Calculated properties

Task: estimate the scalar-relativistic r2SCAN result for the Se–I pair (neutral atoms, isolated) (lowest electronic state found, head-on collision, by centre-of-mass energy) (remark: not checked against measurements).
Answer: minimum internuclear distance at a collision energy of 1000 eV 0.677 Å and minimum internuclear distance at a collision energy of 3000 eV 0.4761 Å

Q: What does optB88-vdW//r2SCAN+rVV10 give for the reaction N-H* + MoO2Cl2 → N-MoO2Cl* + HCl at a full inhibitor layer of CF3COOH (bound by CF3COOH + NH2* → C2O2F3* + NH3; 3.4 per nm²) on amorphous Si3N4 with 4.3 NH2 and 4.3 NH per 100 Å² of surface (1.16 nm² cell) (remark: not checked against measurements; its edge-sharing tetrahedra may be unusually reactive; one patch of a glass that a learned potential made; the slab has a lower form)?
A: The transition-state energy relative to the separated reactants is 0.51 eV, the energy barrier with respect to the adsorbed state is 1.33 eV, the energy change of reaction from isolated reactants to adsorbed products is 0.21 eV and the reaction energy between isolated reactants and isolated products is 0.10 eV.

Task: estimate the RPBE//r2SCAN+rVV10 result for the reaction Cl(surface) + HF(g) → F(surface) + HCl(g) on Si(100)-(2×1):Cl (one Cl on each dimer atom) with 5.1 Cl per nm² replaced by F (1.18 nm² cell) (remark: r2SCAN+rVV10 missed its lab check on metals).
Answer: coverage-averaged reaction energy, 0 → this coverage -0.25 eV and average reaction energy from 3.4 per nm² to this coverage -0.21 eV

Task: estimate the LAK + Landauer transport result for the F-doped Σ13 (510)[001] symmetric tilt grain boundary of bcc Mo (interstitial, 3.95 solute atoms per nm²) (remark: the same calculation in r2SCAN missed its lab check on pure metals' clean boundaries; may not be converged).
Answer: change in specific resistance relative to the clean grain boundary 0.752 fΩ m², specific resistance (resistance × area) 1.38 fΩ m², R̄ 62.2 % and conductance per area from the Landauer formula 0.4516 ×10¹⁵ S/m²

Q: What does DFT (r2SCAN) give for an O atom (bonded to 2 In and 1 Zn; 3.17 Å from the defect) at interstitial H (charge -1; as H on metal; nearest metals In at 1.7 Å, Zn at 3.2 Å, Ga at 3.4 Å, Ga at 3.7 Å and Zn at 3.8 Å) in reduced-density amorphous InGaZnO4 (ρ = 4.75 g cm⁻³) (remark: not checked against measurements; a learned potential made the glass; usually not the lowest form at this charge; without the cell's charged background, about 0.2 eV higher per unit of positive charge; with the core hole its sign may differ)?
A: The initial-state O 1s binding energy relative to the average for oxygen in the defect-free film is -0.38 eV and the O 1s binding energy shift in the initial-state approximation, relative to the same atom without the defect is 0.09 eV.

Task: estimate the scalar-relativistic MP2 result for the Zn–W pair (neutral atoms, isolated) (lowest electronic state found, head-on collision, by centre-of-mass energy) (remark: not checked against measurements; lacks spin-orbit coupling, which matters here; less sure, as one determinant describes the pair poorly).
Answer: minimum internuclear distance at a collision energy of 10 eV 1.646 Å

Q: What does r2SCAN+rVV10 give for the reaction Mo(PhEt)2 → C16H19Mo* + H* (by C-H scission; Mo(PhEt)2 = bis(ethylbenzene)molybdenum) at a full inhibitor layer of (dimethylamino)trimethylsilane (bound by SiMe3(NMe2) → SiC5H14N* + ½ H2; 2.0 per nm²) on clean W(110) (1.48 nm² cell) (remark: not checked against measurements; a structure isn't fully relaxed; other bonds change too; the inhibitors move aside, over an unknown barrier)?
A: The energy change of reaction from isolated reactants to adsorbed products is -0.21 eV.

Task: estimate the harmonic transition-state theory on RPBE//rev-vdW-DF2 result for the reaction SiCl3N(CH3)2* → N(CH3)2* + SiCl3* on Si-terminated NiSi2(111) (remark: only an estimate, as no saddle converged; further bonds break past the saddle; the reactant is unbound in this method, so this means little).
Answer: log10 kf(200 °C) in s⁻¹ -2.3, log10 kf(300 °C) in s⁻¹ 0.0 and log10 kf(400 °C) in s⁻¹ 1.6

Q: What does HSE06 ΔSCF on r2SCAN geometries give for a metal with a share of the trapped electrons at interstitial H (charge -1; with two electrons trapped on metals) in amorphous mixed oxide of indium, gallium and zinc in the atomic proportions 1:3:2 (remark: not checked against measurements; a learned potential made the glass; some sites include a lasting rearrangement of the glass; most sites are probably less stable than at charge +1)?
A: The dispersion (1 s.d.) of gallium 2p core-level shifts among the 15 such sites occupied by gallium is 0.30 eV and the dispersion (1 s.d.) of zinc 2p core-level shifts among the 4 such sites occupied by zinc is 0.28 eV.

Task: estimate the RPBE result for the asymmetric 22.6° grain boundary (13 -11 3)/(7 13 -9) (Σ13) in L12 Al3Sc (remark: not checked against measurements).
Answer: grain-boundary energy γGB 0.87 J/m^2

Task: estimate the PBE0-D3(BJ) result for the gas-phase reaction GaCpCl2 → GaCl2 + Cp (remark: not checked against measurements).
Answer: BDE at 298 K 254.0 kJ mol⁻¹ and molar reaction entropy Δ_rS_m at 298 K and 1 bar 190 J/(mol K)

Task: estimate the DLPNO-CCSD(T)/CBS//B3LYP-D4 plus ωB97M-V/SMD solvation result for the aqueous reaction HCl + Si(NH2)4 → NH3 + SiCl(NH2)3 (undissociated molecules at 1 mol/L in pure water, no explicit solvent) (remark: checked against only a few measurements).
Answer: reaction free energy at 25 °C -54.5 kJ mol⁻¹

Task: estimate the ωB97M-V/SMD//B3LYP-D4 result for the aqueous cleavage of the Ge-Ge bond of GeH(GeH3)2-GeH3 (a cluster model of germanium) by HF2⁻ (3 further explicit waters, etchant at 1 mol/L, an alternative to the lowest path found, direct path with no adduct) (remark: this method missed its lab check; rough, as a constrained structure stands in for a saddle; ωB97M-V's barriers for Ge and SiGe are far above those from measured etch rates).
Answer: overall free-energy barrier ΔG‡ (25 °C, largest climb from the reactants or any earlier minimum) 166.3 kJ mol⁻¹

Task: estimate the DFT (r2SCAN) result for the B-Na pair (B_Si–Na_i) in alpha-quartz SiO2 (No. 154) (charge 0, C1 symmetry, local vibrational mode: the 2nd highest of 3, in a phonon gap).
Answer: proportion of the vibrational mode's kinetic energy localised on the boron of the defect 0.46, mode kinetic energy fraction on the larger contributor of 2 nearby Si atoms 0.19, normalized kinetic energy distribution (KED) weight in the mode for a neighboring O atom 1.43 Å away from the defect's B 0.10, modal KE fraction (nearby Si, lower value of 2) 0.06, normalized kinetic energy distribution (KED) weight in the mode for a neighboring O atom 1.45 Å away from the defect's B 0.04 and normalized kinetic energy distribution (KED) weight in the mode for a neighboring O atom 1.50 Å away from the defect's B 0.02

Q: What does HSE06 (partly with r2SCAN force constants) + T-matrix give for interstitial Fe in c-In2O3 (charge +3, 5 unpaired electrons) (remark: not checked against measurements; the defect's scattering is probably a little low; a weak resonance can come from the cell's size; leaves out scattering by the defect's spin or reorientation)?
A: The resonance frequency for phonon scattering is 1.4 THz.

Q: What does transition-state theory on optB88-vdW//r2SCAN+rVV10 give for MoCl5 adsorbed on a full inhibitor layer of acetic acid (bound by AcOH → C2H3O2* + H*; 3.2 per nm²) on clean (001) surface of C54-TiSi2 (1.57 nm² cell) (remark: not checked against measurements; the slab has a lower form; with estimated vibrations)?
A: The Arrhenius Ea for molecular desorption at 400 °C is 1.53 eV, the log10 of the molecular desorption rate constant in s⁻¹ at 250 °C is 4.6, the log10 of the molecular desorption rate constant in s⁻¹ at 400 °C is 7.9 and the log10 of the molecular desorption rate constant in s⁻¹ at 550 °C is 10.0.

Task: estimate the scalar-relativistic r2SCAN result for the Ti–Os pair (neutral atoms, isolated) (lowest electronic state found, the interaction energy over the bare nuclei's repulsion) (remark: not checked against measurements; r2SCAN's free Ti atom has a configuration that isn't the lowest in CCSD(T); lacks spin-orbit coupling, which matters here).
Answer: V(r)/[Z₁Z₂e²/(4πε₀r)] at a separation of 1 Å 0.00525, V(r)/[Z₁Z₂e²/(4πε₀r)] at a separation of 1.1 Å 0.00334, V(r)/[Z₁Z₂e²/(4πε₀r)] at a separation of 1.2 Å 0.00202, V(r)/[Z₁Z₂e²/(4πε₀r)] at a separation of 1.3 Å 0.00112, V(r)/[Z₁Z₂e²/(4πε₀r)] at a separation of 1.4 Å 0.000508 and V(r)/[Z₁Z₂e²/(4πε₀r)] at a separation of 1.5 Å 0.000109

Q: What does PW6B95-D3(BJ)//ωB97X-D3(BJ) give for the gas-phase reaction Mo(MeCp)(CO)2(NO) + Si(NH2)4 → Mo(NH2)(CO)2(NO) + Si(NH2)3(cyclo[C(CH3)CHCHCHCH]) (second reactant: a molecular model of an amino group; surface modeled: silicon nitride) (remark: not checked against measurements; another of the model's groups binds in the highest saddle, which may lie too low)?
A: The TS enthalpy at 298 K relative to separated reactants (singlet pathway, step 2 of 2) is 146.9 kJ mol⁻¹.

Task: estimate the r2SCAN ΔSCF result for a Si dopant on a Ge site in argutite (GeO2) (charge 0, atom: O with 1 Si at 1.85 Å and 2 Ge at 1.90 Å, 1.8 Å from the defect) (remark: such values missed their lab check).
Answer: O 1s XPS chemical shift relative to the defect-free host -0.01 eV, initial-state term of ΔEB(O 1s) (defective minus perfect crystal) -0.10 eV and screening contribution to the O 1s binding-energy shift with respect to the pristine crystal 0.09 eV

Task: estimate the B2GP-PLYP-D3(BJ)//ωB97X-D3(BJ) result for the gas-phase dissociative ionization e⁻ + WF6(NMe3) → WF6 + NMe3⁺ + 2 e⁻ (remark: not checked against measurements).
Answer: thermodynamic threshold (T = 0 K) 8.22 eV

Q: What does RPBE on r2SCAN+rVV10 geometries give for a short-circuited SrVO3(001)/HfO2(001)/SrVO3(001) capacitor with a polar Pca2_1 film and SrO-terminated electrodes (8 cation planes thick, cubic perovskite SrVO3 strained to fit the film, abrupt single-domain model, polarization counted from cubic fluorite) (remark: the same calculation in r2SCAN+rVV10 missed its lab check; the electrode is strained by up to 7.2%; sensitive to spin; includes any change in the interface's bonding)?
A: The ferroelectric modulation of the electron barrier height (polarisation away from minus towards the electrode) is -0.53 eV.

Q: What does LAK on r2SCAN geometries give for an O atom (bonded to 2 Ga and 1 Zn; 2.83 Å from the defect) at an O vacancy holding one H (charge -1; as H on metal; the missing O was bonded to 2 Ga and 1 Zn; nearest metals Ga at 1.4 Å, Zn at 1.5 Å, Ga at 2.1 Å, Zn at 3.1 Å and Ga at 3.3 Å) in a-GaZnO (Ga:Zn = 2:1) (remark: such values missed their lab check; a learned potential made the glass; metals trap two of the electrons, and in HSE06 such forms are almost never as stable as charge +1)?
A: The C_Q (e²qQ/h) of ¹⁷O is 4.75 MHz.

Q: What does PBE0-D3(BJ)//ωB97X-D3(BJ) give for e + SiH2Br → Br + SiH2+ + 2e (dissociative ionization, gas phase) (remark: not checked against measurements)?
A: The thermodynamic threshold (T = 0 K) is 12.16 eV.

Q: What does scalar-relativistic r2SCAN give for an isolated pair of neutral Fe and Mo atoms (lowest electronic state found, the interaction energy over the bare nuclei's repulsion) (remark: not checked against measurements)?
A: The V(r)/[Z₁Z₂e²/(4πε₀r)] at a separation of 0.6 Å is 0.0373, the V(r)/[Z₁Z₂e²/(4πε₀r)] at a separation of 0.7 Å is 0.0235, the V(r)/[Z₁Z₂e²/(4πε₀r)] at a separation of 0.8 Å is 0.0148, the V(r)/[Z₁Z₂e²/(4πε₀r)] at a separation of 0.9 Å is 0.00952, the V(r)/[Z₁Z₂e²/(4πε₀r)] at a separation of 1 Å is 0.00616 and the V(r)/[Z₁Z₂e²/(4πε₀r)] at a separation of 1.1 Å is 0.00394.

Task: estimate the r2SCAN on r2SCAN+rVV10 geometries result for a free-standing (110) film of 4 cation layers cut from rutile (P42/mnm) TiO2 (2×1 cell, with 1 × (O replaced by 2 F) on each face per 38 Å² cell) (remark: not checked against measurements).
Answer: γ_surf (mean of both faces, relative to the crystal and free HF and H2O at 0 K) -0.03 J/m^2, ΔE per O → 2 F exchange vs. the bare slab (HF in, H2O out, negative if favorable) -1.505 eV and unsigned vacuum potential jump ΔV_vac between opposite faces 0.00 eV

Task: estimate the r2SCAN+rVV10 result for Pca2_1 HfO2:(Y,Sc) with 6.25% Y and 6.25% Sc on the cation sublattice and 3.12% charge-compensating V_O on the O sublattice (stress-free, one quasi-random Hf28Y2Sc2O62 cell, uniform polarization reversal with oxygen crossing the cation planes, through Pbcm) (remark: this method missed its lab check; real films switch at far lower fields).
Answer: theoretical intrinsic coercivity from the steepest slope of the polarization-reversal path, forward 20.3 MV/cm and intrinsic coercive field for backward switching, from the steepest slope of the energy path 21.2 MV/cm

Q: What does RPBE on rescaled r2SCAN geometries give for the complex formed by two interstitial oxygen atoms in Al2Cu (No. 140) (θ phase structure, 96-site supercell, 4.42 Å apart, sharing no host neighbours, each O beside 4 Al) (remark: not checked against measurements)?
A: The E_bind (> 0 attractive, < 0 repulsive) is -0.060 eV.

Task: estimate the ωB97M-V//ωB97X-D3(BJ) result for gaseous AlBr2I (name: dibromoiodoaluminium).
Answer: Al 3s contribution to the orbital occupied by the extra electron at the optimized anion geometry 35 %, Al 3p contribution to the orbital occupied by the extra electron at the optimized anion geometry 25 %, Br 4p contribution to the orbital occupied by the extra electron at the optimized anion geometry 19 %, I 5p contribution to the orbital occupied by the extra electron at the optimized anion geometry 13 %, added-electron orbital character not attributable to occupied free-atom shells (geometry-optimized anion) 8 % and root-mean-square radius of the excess electron's orbital at the optimized anion geometry 2.3 Å

Task: estimate the ωB97X-D3(BJ) result for the transition state of the gas-phase oxidative addition Ir(MeCp) + NH3 → IrH(MeCp)(NH2) (triplet path).
Answer: abs(ν_imag) 1318 cm-1, net charge of the first reactant fragment from Hirshfeld population analysis -0.06 e and total spin population on the atoms of the first reactant 1.62

Task: estimate the HSE06 ΔSCF on r2SCAN+rVV10 geometries result for a C atom (bonded to 3 H and O; one of 4 alike) of intact adsorbed Hf(OMe)4 on hydroxylated α-Al2O3(0001) termination with 15.3 μ-OH/nm² (coverage 0.73 per nm²) (remark: its lab check passed, but had no case like this).
Answer: carbon 1s ionisation energy referred to the adsorbate-free surface's vacuum level after calibration against a single measured line 289.91 eV

Q: What does r2SCAN+rVV10 give for SF4/hydroxylated m-ZrO2(-111), bridging OH density 4.5 nm⁻² (coverage 0.75 per nm², intact) (remark: at best metastable, as a reacted form is lower in r2SCAN+rVV10)?
A: The deformation energy of the substrate is 0.22 eV, the E_def(adsorbate) is 0.37 eV, the interaction energy between the deformed adsorbate and the deformed surface is -1.56 eV, the nonlocal correlation contribution to the adsorption energy (dispersion) is -0.29 eV, the ΔE_ZPE on adsorption is 0.01 eV and the harmonic wavenumber of the highest-frequency adsorbate mode is 828 cm-1.

Q: What does DFT (r2SCAN) give for an O atom (bonded to 4 Zn; 3.31 Å from the defect) at an O vacancy holding two H (charge +2; as one H on metal and a hydroxyl; the missing O was bonded to 4 Zn; nearest metals Zn at 2.1 Å, Zn at 2.2 Å, Zn at 2.3 Å, Zn at 2.8 Å and Zn at 3.7 Å) in amorphous Ga-Zn oxide (Ga:Zn = 1:5) (remark: such values missed their lab check; a learned potential made the glass)?
A: The C_Q (e²qQ/h) of ¹⁷O is 1.94 MHz and the EFG asymmetry parameter η is 0.66.